Calculations on MgGaAlO4 in P4122 with hybrid DFT (HSE06) yield a highest principal lattice thermal conductivity at 600 K from the Peierls–Boltzmann equation with the HSE06 hybrid functional of 16.53 W m-1 K-1.
Calculations on orthorhombic BaLaAlO$_4$ in P2$_1$2$_1$2$_1$, no. 19 (temperature: 600) with hybrid DFT (HSE06) yield a highest principal lattice thermal conductivity at 600 K from the Peierls–Boltzmann equation with the HSE06 hybrid functional of 1.32 W m-1 K-1, a directionally averaged lattice thermal conductivity κ$_L$ of the isotopically pure crystal at 600 K from the HSE06 phonon BTE of 1.30 W m-1 K-1, a four-phonon scattering fraction for heat-carrying phonons at 600 K (BTE, HSE06) of 13.1 %, a phonon mean free path at 50% cumulative lattice thermal conductivity at 600 K (BTE, HSE06) of 8.8 nm, a phonon thermal conductivity along a at 600 K from the BTE with HSE06 force constants of 1.26 W m-1 K-1 and a BTE-calculated LTC along the b axis at 600 K using HSE06 of 1.31 W m-1 K-1.
With hybrid DFT (HSE06), we obtain for tialite (aluminum titanate) a highest principal lattice thermal conductivity at 600 K from the Peierls–Boltzmann equation with the HSE06 hybrid functional of 6.25 W m-1 K-1.
With hybrid DFT (HSE06), we obtain for rhombohedral lanthanum aluminate (temperature: 600) a highest principal lattice thermal conductivity at 600 K from the Peierls–Boltzmann equation with the HSE06 hybrid functional of 5.81 W m-1 K-1, a directionally averaged lattice thermal conductivity κ$_L$ of the isotopically pure crystal at 600 K from the HSE06 phonon BTE of 5.09 W m-1 K-1, a four-phonon scattering fraction for heat-carrying phonons at 600 K (BTE, HSE06) of 16.0 %, a phonon mean free path at 50% cumulative lattice thermal conductivity at 600 K (BTE, HSE06) of 1.6 nm, a phonon thermal conductivity along a at 600 K from the BTE with HSE06 force constants of 4.72 W m-1 K-1 and a BTE-calculated LTC along the b axis at 600 K using HSE06 of 4.72 W m-1 K-1.